Calculated properties

CsRb3O4 in C2 by PBEsol -> Cs–neighbour distance averaged over the 6 closest atoms 2.906 Å, Rb–neighbour distance averaged over the 6 closest atoms 2.843 Å